First-principles data

SrCr2O7 (No. 67), nonmagnetic calculation; DFT (r2SCAN); bulk modulus 23 GPa
AcCl2F (No. 194); r2SCAN+rVV10; net moment 0.00 μB per atom
Cs2BiInCl6 (No. 225); hybrid DFT (HSE06); calculated least direct gap 1.29 eV
EuAlF5 (No. 15); DFT-PBE; energy of formation -3.62 eV per atom
Mn7Ni2Bi8 (P-3m1); r2SCAN+rVV10; net moment 1.54 μB per atom
LaTl (No. 123); DFT (r2SCAN); density 9.18 g/cm³; energy above competing phases -27 meV/atom; cohesive energy 3.55 eV/atom; states at Fermi level 0.62 per eV per atom
Ba2CeMoO6 (I4/m); r2SCAN+U; spin polarisation of a current along its best direction 0.0 %; largest altermagnetic splitting 0.00 eV; mean altermagnetic splitting 0.000 eV
RbMn2F6 (R-3m); r2SCAN+U; energy of formation -2.93 eV per atom
ordered KBr0.5Cl0.5 (No. 141); HSEsol; calculated least direct gap 5.86 eV; density 2.45 g/cm³
CsS3I (R3m); DFT (r2SCAN); energy of formation -0.08 eV per atom
Li3OsO4 (No. 15); DFT (r2SCAN); largest atomic moment 1.22 μB; magnetisation 0.00 T; lead of parallel spins over the best other order -36 meV per magnetic atom
Ba2VSeS4 (No. 2); r2SCAN+rVV10; energy of formation -1.67 eV per atom
SrAu4Ga4 (No. 125); DFT (r2SCAN); density 10.09 g/cm³; energy above competing phases 29 meV/atom; cohesive energy 3.41 eV/atom; states at Fermi level 0.17 per eV per atom
FeTiO3 (No. 2); r2SCAN+U; density 4.77 g/cm³ [measured: FeTiO3 (rhombohedral, R-3): density 4.72 g/cm³ (298 K)]
Mg3Si2S7 (No. 1); HSEsol; calculated least direct gap 4.29 eV; density 2.20 g/cm³; energy above competing phases 97 meV/atom
Rb2LiNiF6 (No. 139); DFT (r2SCAN); volume 13.4 Å³ per atom
Bi2CoFeO6 (No. 107), double counting: following, kelvin: 600; PBEsol+DMFT at 600 K; magnetic ions' share of the states at the poorer edge of the gap by DMFT, taken as 0 if there is no gap or a wide band sets it 0.0 %
Sc2VSi2 (Immm); DFT-PBE; volume 17.7 Å³ per atom
Hf2NSe2 (No. 164); r2SCAN+rVV10; net moment 0.00 μB per atom
AgHSe (No. 40); DFT (r2SCAN); density 5.16 g/cm³; energy above competing phases 12 meV/atom; cohesive energy 2.64 eV/atom
Na3Mn2AuO6 (C2/m); r2SCAN+U+rVV10; calculated least direct gap 1.63 eV
CrAs2O7 (No. 14); r2SCAN+U; density 3.39 g/cm³
Li11O2Br7 (I4/mmm); DFT-PBE; density 3.25 g/cm³; energy above competing phases 21 meV/atom; cohesive energy 3.31 eV/atom
FeNi6Ga (No. 123); DFT (r2SCAN); density 9.04 g/cm³; energy above competing phases 5 meV/atom; cohesive energy 4.63 eV/atom; states at Fermi level 0.45 per eV per atom